Computed values

- clean Pt(111), one impact of a neutral 4 eV Xe atom, impact at 45° to the surface normal on a slab at 0 K, incoming line at perpendicular distances of 0.44 and 1.89 Å from two uppermost Pt atoms, depth positive below the highest host atom and negative above: r2SCAN molecular dynamics (remark: one trajectory, not a mean) distance from the projectile to its nearest atom (at 1.3 fs) 4.45 Å, distance from the projectile to its nearest atom (at 27.2 fs) 3.90 Å, distance from the projectile to its nearest atom (at 53.6 fs) 3.37 Å, distance from the projectile to its nearest atom (at 80.1 fs) 2.89 Å, distance from the projectile to its nearest atom (at 107.5 fs) 2.52 Å, distance from the projectile to its nearest atom (at 137.4 fs) 2.47 Å
- Si(100)-(2×1), with one Br on each dimer atom, one impact of a neutral 35 eV Ar atom, incident along the normal, aimed at a point 0.1 Å from the highest Si atom, on a line that passes 0.77 Å from Br 2.1 Å above the top and 0.10 Å from Si at the top, slab at 0 K, depths below the host's highest atom, negative above it: r2SCAN molecular dynamics (remark: one trajectory, not a mean) distance from the projectile to its nearest atom (at 32.4 fs) 2.20 Å, distance from the projectile to its nearest atom (at 41 fs) 2.03 Å, distance from the projectile to its nearest atom (at 69.5 fs) 3.21 Å, distance from the projectile to its nearest atom (at 82.8 fs) 3.47 Å, distance from the projectile to its nearest atom (at 95.6 fs) 3.56 Å, distance from the projectile to its nearest atom (at 122.6 fs) 4.06 Å
- clean W(100), one impact of a neutral 15 eV He atom, incidence along the surface normal, impact parameters of 1.45 Å and 1.70 Å with respect to two first-layer W atoms, surface temperature 0 K, depth counted downward from the top host atom: r2SCAN molecular dynamics (remark: one trajectory, not a mean) distance from the projectile to its nearest atom (at 0.5 fs) 3.49 Å, distance from the projectile to its nearest atom (at 2.9 fs) 2.91 Å, distance from the projectile to its nearest atom (at 5.4 fs) 2.37 Å, distance from the projectile to its nearest atom (at 7.9 fs) 1.90 Å, distance from the projectile to its nearest atom (at 10.5 fs) 1.57 Å, distance from the projectile to its nearest atom (at 13.5 fs) 1.55 Å
- rearranged form of amorphous SiO2 with F, one impact of a neutral 50 eV Ar atom, incident along the normal, aimed at a point 0.1 Å from the middle of the widest gap between the top atoms, on a line that passes 1.84 Å from F 0.5 Å below the top and 1.56 Å from O 1.2 Å below the top, slab at 0 K, depths below the host's highest atom, negative above it: r2SCAN molecular dynamics (remark: one trajectory, not a mean; a learned potential made the glass) distance from the projectile to its nearest atom (at 27.2 fs) 2.32 Å, distance from the projectile to its nearest atom (at 31.9 fs) 1.96 Å, distance from the projectile to its nearest atom (at 41.7 fs) 1.58 Å, distance from the projectile to its nearest atom (at 43.1 fs) 1.62 Å, distance from the projectile to its nearest atom (at 72.7 fs) 2.27 Å, distance from the projectile to its nearest atom (at 138.9 fs) 2.22 Å